Calculations on orthorhombic In3 N1 P2 (space group C222, No. 21) with r²SCAN yield an E$_{form}$ of -0.17 eV atom⁻¹.